1. amorphous Al2O3 with a surface OH density of 7.2 nm⁻², surface Al atom (bonded to 5 O, and to N of the adsorbate; 1.9 Å below the adsorbate-free surface's top heavy atom) beside reacted Al(NMe2)3 (turned into C6H19AlN3 (with H from the slab, on Al and O)), at a coverage of 0.90/nm²: r2SCAN ΔSCF on r2SCAN+rVV10 geometries (remark: its lab check passed, but had no case like this; one small patch, and a learned potential made the glass; the surface is metastable, as it has a lower form; other products may be lower) Al 2p3/2 BE shift from the substrate signal 0.43 eV, initial-state contribution to the substrate-referenced aluminum 2p3/2 binding-energy shift 0.52 eV, ΔBE_final(Al 2p3/2) vs. substrate peak -0.09 eV